Computed values

compound & space group & theory & remark & E$_{mix}$ (ref. HfSe$_3$ and ZrSe$_3$, both P21/m) [meV atom⁻¹] \\
\hline
Hf$_3$ZrSe$_{12}$ & Cm, No. 8 & MS1 & doubtful: it includes the strain energy of another functional's geometry & 0.079 \\
HfZr$_3$Se$_{12}$ & Cm, No. 8 & DFT-LDA & doubtful: it includes the strain energy of another functional's geometry & 0.092 \\
HfZrSe$_6$ & P$\bar{1}$, No. 2 & PET-MAD-S 1.6 (machine-learned potential) & doubtful: it includes the strain energy of another functional's geometry & -2.275 \\